First-principles data

YSc2AlN4 (I-4m2); MACE-MPA-0+D3(BJ) (machine-learned potential) (remark: doubtful: the cell and its end members may not have kept one structure); energy of mixing from YSc3N4 and YAl3N4 in the I4/mmm structure 68.75 meV/atom